When Pb2CdSeTe2 (I4mm) (+3% isotropic strain within the (001) plane) is calculated with r²SCAN, the energy relative to the unstrained structure is 16.03 meV atom⁻¹ and the mean in-plane stress (negative in compression) is 2.628 GPa.
We ran GFN1-xTB (tight binding) on rutile TiO2 (P42/mnm) (+1.5% biaxial strain in the (001) plane) and found that its energy relative to the unstrained structure is 2.884 meV atom⁻¹ and its mean in-plane stress (negative in compression) is 3.228 GPa.
We ran PBEsol on Ga2AlSb3 (Imm2) (-1% uniaxial strain along [100]) and found that its energy relative to the unstrained structure is 0.776 meV atom⁻¹ and its uniaxial stress (tension positive) is -0.828 GPa.
When the tin zirconium titanium oxide Sn2ZrTiO6 (Pmm2) (-3% [010] uniaxial strain) is calculated with r²SCAN, the energy relative to the unstrained structure is 5.141 meV atom⁻¹ and the uniaxial stress (tension positive) is -3.902 GPa.
When Pb2HfNbO6 (P4/mmm) (-0.75% biaxial strain in the (001) plane) is calculated with optB88-vdW (remark: doubtful), the energy relative to the unstrained structure is 1.629 meV atom⁻¹.
We ran PBEsol on ordered Ga0.75Al0.25As (I-42m) (+1.5% isotropic strain within the (100) plane) and found that its energy relative to the unstrained structure is 3.393 meV atom⁻¹ and its mean in-plane stress (negative in compression) is 1.584 GPa.
When HfMoCN (P3m1) (-3.6% isotropic strain within the (0001) plane) is calculated with MACE-MPA-0 (machine-learned potential), the energy relative to the unstrained structure is 48.13 meV atom⁻¹ and the mean in-plane stress (negative in compression) is -20.30 GPa.
When In3GaP3As (Pmm2) (-2.4% isotropic strain within the (001) plane) is calculated with PBEsol, the energy relative to the unstrained structure is 9.052 meV atom⁻¹ and the mean in-plane stress (negative in compression) is -2.447 GPa.
We ran r²SCAN+rVV10 on indium oxide fluoride (Fddd) ([100], [010] shear strain component = +6.75%) and found that its energy relative to the unstrained structure is 13.55 meV atom⁻¹ and its shearing stress is 5.156 GPa.
We ran CHGNet 0.3.0 (machine-learned potential) on ScTaPb2Ge2 (C2) (+4.5% biaxial strain in the (100) plane) and found that its energy relative to the unstrained structure is 24.15 meV atom⁻¹ and its mean in-plane stress (negative in compression) is 3.489 GPa.
When W2MoS6 (P3m1) (-3% biaxial strain in the (0001) plane) is calculated with rVV10, the energy relative to the unstrained structure is 29.48 meV atom⁻¹ and the mean in-plane stress (negative in compression) is -8.871 GPa.
We ran PET-MAD-S 1.6 (machine-learned potential) on copper monoxide (P4_2/mmc) (+2% [110] uniaxial strain) and found that its energy relative to the unstrained structure is 0.152 meV atom⁻¹ and its uniaxial stress (tension positive) is 0.238 GPa.
We ran MACE-MPA-0 (machine-learned potential) on the Zr-V-W-Mo compound Zr2V3W4Mo (Cmm2) (+2% [010] uniaxial strain) and found that its energy relative to the unstrained structure is 4.508 meV atom⁻¹ and its uniaxial stress (tension positive) is 4.491 GPa.
When demicheleite-(Br) (bismuth thiobromide) (-1.2% [001] uniaxial strain) is calculated with PET-OMAD-S+D3(BJ) (machine-learned potential), the energy relative to the unstrained structure is 0.382 meV atom⁻¹ and the uniaxial stress (tension positive) is -0.413 GPa.
We ran PET-MAD-S 1.6+D3(BJ) (machine-learned potential) on GaAl2P3 (C222) (-3% biaxial strain in the (010) plane) and found that its energy relative to the unstrained structure is 15.43 meV atom⁻¹ and its mean in-plane stress (negative in compression) is -4.271 GPa.
We ran PET-OMAD-S (machine-learned potential) on the scandium indium aluminum nitride ScInAlN3 (P3m1) (uniaxial [1-100] strain of -4.5%, laterally clamped) and found that its energy relative to the unstrained structure is 29.60 meV atom⁻¹ and its uniaxial stress (tension positive) is -20.92 GPa.
When the titanium tin selenide TiSnSe4 (Imma) (ε_biax = -2.25% in the (001) plane, all other strains zero) is calculated with PET-MAD-S 1.6 (machine-learned potential), the energy relative to the unstrained structure is 7.699 meV atom⁻¹ and the mean in-plane stress (negative in compression) is -2.333 GPa.
When a two-dimensional (2D) nanosheet of tantalum niobium molybdenum selenide TaNbMo2Se8 (uniaxially strained in-plane by +1.5%, normal to a shortest lattice vector, remaining dimensions unchanged) is calculated with GFN1-xTB (tight binding), the energy relative to the unstrained structure is 1.593 meV atom⁻¹ and the σ2D (uniaxial, tensile positive) is 1.044 N/m.
We ran SevenNet-l3i5 (machine-learned potential) on the hafnium tantalum aluminum carbide HfTaAl3C4 (P-6m2) (-0.8% [1-100] uniaxial strain) and found that its energy relative to the unstrained structure is 0.609 meV atom⁻¹ and its uniaxial stress (tension positive) is -2.116 GPa.
When Sn4S2SeTe (C2/m) (+1% isotropic strain within the (100) plane) is calculated with PBEsol, the energy relative to the unstrained structure is 1.000 meV atom⁻¹ and the mean in-plane stress (negative in compression) is 0.710 GPa.
We ran PBEsol on In2NP (Pmc21) (+1% uniaxial strain along [100]) and found that its energy relative to the unstrained structure is 0.690 meV atom⁻¹ and its uniaxial stress (tension positive) is 1.104 GPa.
When β-NaFeO2-type zinc germanium dinitride (-1.5% isotropic strain within the (001) plane) is calculated with PET-OMat-S (machine-learned potential), the energy relative to the unstrained structure is 6.299 meV atom⁻¹ and the mean in-plane stress (negative in compression) is -5.882 GPa.
When the cesium rubidium platinum iodide CsRbPtI6 (F-43m) (-0.8% isotropic strain within the (111) plane) is calculated with CHGNet 0.3.0 (machine-learned potential), the energy relative to the unstrained structure is 0.197 meV atom⁻¹ and the mean in-plane stress (negative in compression) is -0.106 GPa.
We ran rev-vdW-DF2 on ordered W0.25Mo0.75S2 (Pmm2) (+2% isotropic strain within the (010) plane) and found that its energy relative to the unstrained structure is 11.88 meV atom⁻¹ and its mean in-plane stress (negative in compression) is 5.163 GPa.